DFT results

[r²SCAN] Os [P63/mmc], Zn migration by the vacancy mechanism, on Os's site, paired with a vacancy of Os (remark: this method missed its lab check on differences between solutes): activation energy of diffusion with equilibrium vacancies = 5.85 eV, Q at fixed vacancy concentration = 2.58 eV
[optB86b-vdW on r2SCAN geometries] rhodium aluminide [Pm-3m], vacancy-mediated migration of potassium, on Al's site, paired with a vacancy of Al, rich limits set by the pure elements or spontaneous vacancies, ignoring other compounds (remark: the same calculation in r2SCAN missed its lab check; an upper bound; diffusion in real samples may be far faster): E_a for diffusion, equilibrium c_v, Rh-rich = 1.86 eV, E_a for diffusion, equilibrium c_v, Al-rich = 3.59 eV
[optB86b-vdW on r2SCAN geometries] tungsten [Pm-3n], vacancy-mediated migration of zinc, on W's site, paired with a vacancy of W (remark: the same calculation in r2SCAN missed its lab check on differences between solutes): activation energy of diffusion with equilibrium vacancies = 6.23 eV, Q at fixed vacancy concentration = 2.62 eV